Computed values

Formula & Case & Method & Remark & Bader charge of Cl (ground state) [e] & Bader charge of Cl (with the core hole, counting its charge) [e] & Adsorbate's gain of Bader electrons with the core hole (which overstates the charge transfer) & Range of the initial-state Cl 2p3/2 shifts over the like atoms (highest less lowest) [eV] \\
\hline
(-111)-oriented monoclinic HfO$_2$ after surface hydroxylation (2.3 × 10¹⁴ terminal and 2.3 × 10¹⁴ bridging OH groups/cm²) & Cl atom (bonded to P, and to Hf of the surface; one of 2 alike) of intact adsorbed PCl3, coverage 0.76 per nm² & r2SCAN on r2SCAN+rVV10 geometries & at best metastable, as a reacted form is lower & -0.50 & 0.09 & 0.17 & 0.07 \\